Simulation summary

V4O2HF7 in P1 by PBEsol (remark: doubtful: two programs disagree under PBEsol) → hole effective mass (harmonic mean over directions) 4.997 m_0
α-stannous selenide, freestanding sheet, 2 layers by r²SCAN+rVV10 → hole effective mass (harmonic mean over directions) 0.229 m_0
Cs2MgBr4 in I4/mmm by r²SCAN+SOC → hole effective mass (harmonic mean over directions) 1.704 m_0
Ba2CN2Br2 in C2/m by PBEsol (remark: doubtful) → hole effective mass (harmonic mean over directions) 2.034 m_0
ScSbS3 in P2_1/m by rev-vdW-DF2 → hole effective mass (harmonic mean over directions) 0.573 m_0
Y3LuSc4In2N10 in C2 by r2SCAN → hole effective mass (harmonic mean over directions) 0.462 m_0, mixing energy relative to Y2Sc2InN5 and Lu2Sc2InN5 in the C2 structure 4.718 meV/atom
Au4In4Te3Se5 in P1 by GAM → hole effective mass (harmonic mean over directions) 0.650 m_0, mixing energy relative to AuInTe2 and AuInSe2 in the I-42m structure 0.563 meV/atom
Cd3Zn2SSe4 in R3m by r2SCAN → hole effective mass (harmonic mean over directions) 0.341 m_0
Sn4SSe7 in Cm, sheet, 1 layer by r²SCAN+D3(BJ) → hole effective mass (harmonic mean over directions) 0.362 m_0
Sn5PbO8 in P-1 by HSE06 → hole effective mass (harmonic mean over directions) 0.845 m_0
TaS2H in R3m by LDA → hole effective mass (harmonic mean over directions) 0.847 m_0
Y3GaSe4S2 in P1 by PBEsol (remark: doubtful) → hole effective mass (harmonic mean over directions) 0.528 m_0